Zn6Ca2Ge3 (space group P-62m); r²SCAN; width of the hyperbolic range of photon energy: 0.11 eV; chroma C*: 6; lightness L*: 77; redness a*: 0.00; yellowness b*: -6; least plasma energy over polarisations: 2.19 eV
Y6NiI10 (space group P-1); r2SCAN+rVV10; mean electron mass: 0.77 electron masses
Zn4Mg2Lu (space group I4/mmm); r²SCAN; energy of formation: -0.20 eV per atom
AuRbC4 (space group R-3m); r2SCAN+rVV10; least plasma energy over polarisations: 0.62 eV; share of sunlight that a flat surface absorbs: 65 %; plasmonic quality −ε1/ε2 at 1064 nm: 3.73; reflectance at 1064 nm: 62 %; transmittance of daylight through a film 10 nm thick: 67 %; contrast of the reflectance between polarisations at 1064 nm: 79 points